Computed values

DFT (r2SCAN) gives hexagonal Re (P63/mmc) (in shear on (0001) along [1-100], other stresses relaxed) (remark: in r2SCAN the structure is unstable, or nearly so, even before it's strained) a relative change in shear-plane spacing at 1.4% shear strain of 0.0 %, a relative change in shear-plane spacing at 3.5% shear strain of 0.1 %, a relative change in shear-plane spacing at 5.2% shear strain of 0.2 %, a relative change in shear-plane spacing at 6.1% shear strain of 0.2 %, a relative change in shear-plane spacing at 7% shear strain of 0.2 % and a relative change in shear-plane spacing at 7.9% shear strain of 0.2 %. DFT (r2SCAN) gives hexagonal ZnO (P63mc) (wurtzite structure, in biaxial tension in (11-20), equal strains in the plane, free along its normal) a through-thickness strain at 0.8% equibiaxial strain of -0.9 %, a through-thickness strain at 2% equibiaxial strain of -2.2 %, a through-thickness strain at 4% equibiaxial strain of -4.0 %, a through-thickness strain at 6% equibiaxial strain of -5.6 %, a through-thickness strain at 8% equibiaxial strain of -6.8 % and a through-thickness strain at 10% equibiaxial strain of -7.7 %. DFT (r2SCAN) gives monoclinic Ni3Sn4 (C2/m) (Ni3Sn4-type structure, axes b < c < a, β = 105°, in shear on (010) along [001], other stresses relaxed) a relative change in shear-plane spacing at 1.4% shear strain of 0.0 %, a relative change in shear-plane spacing at 3.5% shear strain of 0.1 %, a relative change in shear-plane spacing at 7% shear strain of 0.5 %, a relative change in shear-plane spacing at 10.5% shear strain of 0.9 %, a relative change in shear-plane spacing at 14% shear strain of 1.4 % and a relative change in shear-plane spacing at 17.5% shear strain of 1.9 %. DFT (r2SCAN) predicts that TaAl3 (I4/mmm) (D022 structure, in shear on (110) along [1-11], other stresses relaxed) (remark: past the first instability in r2SCAN) has a relative change in shear-plane spacing at 21% shear strain of 0.2 % and a relative change in shear-plane spacing at 24.5% shear strain of -0.1 %.